r2SCAN meta-GGA predicts that Ag₅Cu₂ (I4/mmm) has a lattice constant a of 2.880 Å and a lattice constant c of 26.38 Å.
r2SCAN meta-GGA gives HgZnSe₂ (I-42d) a lattice constant a of 5.944 Å and a lattice constant c of 11.70 Å.
r2SCAN meta-GGA predicts that MgCd3Te4 (Cm) has a lattice constant a of 17.11 Å, a lattice constant b of 4.621 Å and a lattice constant c of 7.990 Å.
GGA-PBEsol gives a thin film exposing the (001) face of LiYbO₂ (thickness ≈ 7 Å) a lattice constant a of 4.358 Å and a mean distance to the nearest neighbour of 2.182 Å.
r2SCAN meta-GGA predicts that N substituting for C in RbCuC2 (P42/mmc) (1 in 16) has a lattice constant a of 4.871 Å, a lattice constant c of 8.306 Å, a mean distance from the doped site to its nearest neighbour of 1.192 Å and a change in volume per atom of -1.201 %.
r2SCAN meta-GGA gives substitutional lead on the silver site (Pb_Ag) in Pt₃Ag (I4/mmm) (11.1% Pb doping) a lattice constant a of 3.987 Å, a lattice constant c of 7.958 Å, a mean distance from the doped site to its 12 nearest neighbours of 2.851 Å and a change in volume per atom of 1.105 %.
GGA-PBEsol predicts that PdNi₇ (Fm-3m) has a lattice constant a of 7.057 Å.
r2SCAN meta-GGA predicts that Ca9Ag18CdGa17 (I4mm) has a lattice constant a of 13.23 Å and a lattice constant c of 10.63 Å.